Simulation summary

According to PBEsol on HSE06 geometries, the Re$_{Si}$ defect in 4H-SiC [P6$_3$mc] (4H polytype, charge +1, spin 1, on the quasi-cubic site of Si, about C3v symmetry, nucleus: C with 3 Si at 1.90 to 1.91 Å and 1 Re at 1.99 Å, 1.99 Å from the atom with the most spin) has an isotropic ¹³C hyperfine coupling constant of -10.2 MHz, an axial component b of the carbon-13 hyperfine tensor (A∥ = a + 2b) of -0.85 MHz and a spin-up minus spin-down electron count in the atom's Voronoi cell of 0.071 electrons.
According to r²SCAN on HSE06 geometries, the Ir$_{C}$ defect in C [Fd$\bar{3}$m] (charge 0, spin 1/2, about C3v symmetry, nucleus: C with 4 C at 1.49 to 1.56 Å, 2.69 Å from the atom with the most spin, mean of 3 alike) (remark: in a test radical the isotropic part was over 25% off the all-electron value) has an isotropic ¹³C hyperfine coupling constant of 14.7 MHz and an axial component b of the carbon-13 hyperfine tensor (A∥ = a + 2b) of 1.67 MHz.